Computed values

Crystal  Symmetry  Functional  Result
Rh₃Ge₂  P-3m1  r²SCAN  Rh-4d N(E_F) per eV per Rh atom 0.33; Ge-4s N(E_F) per eV per Ge atom 0.041; Ge-4p N(E_F) per eV per Ge atom 0.093
Cu₃Mg₂Sc₃  Immm  r²SCAN  Sc-3d N(E_F) per eV per Sc atom 0.99; Cu-3d N(E_F) per eV per Cu atom 0.11
ZnAu₆Sb  P4/mmm  r²SCAN  Au-5d N(E_F) per eV per Au atom 0.10; Zn-3d N(E_F) per eV per Zn atom 0.006; Sb-5s N(E_F) per eV per Sb atom 0.049; Sb-5p N(E_F) per eV per Sb atom 0.66
Zn₂AuSc₃  P-3m1  r²SCAN  Sc-3d N(E_F) per eV per Sc atom 0.90; Au-5d N(E_F) per eV per Au atom 0.097; Zn-3d N(E_F) per eV per Zn atom 0.014
NaPd4As3  Imm2  r²SCAN  Pd-4d N(E_F) per eV per Pd atom 0.31; As-4s N(E_F) per eV per As atom 0.042; As-4p N(E_F) per eV per As atom 0.61
ZnNi₁₆Ca₂  R3m  r²SCAN  Ca-3d N(E_F) per eV per Ca atom 0.13; Ni-3d N(E_F) per eV per Ni atom 1.01; Zn-3d N(E_F) per eV per Zn atom 0.011
NbRhIrIn  I-4m2  r²SCAN  Nb-4d N(E_F) per eV per Nb atom 0.63; Rh-4d N(E_F) per eV per Rh atom 0.35; Ir-5d N(E_F) per eV per Ir atom 0.26; In-5s N(E_F) per eV per In atom 0.004; In-5p N(E_F) per eV per In atom 0.10
AgSb2  P-3m1  r2SCAN+rVV10  Ag-4d N(E_F) per eV per Ag atom 0.047; Sb-5s N(E_F) per eV per Sb atom 0.046; Sb-5p N(E_F) per eV per Sb atom 0.42